{"compound": "hexagonal In1 Pd3 Sn2", "space_group": "P6/mmm", "system": "ordering with P6/mmm symmetry, 30% of pairs unlike", "method": "r2SCAN meta-GGA", "remark": "doubtful", "configurational energy relative to the ordered P6/mmm structure containing 60% unlike pairs [meV/atom]": 31.61}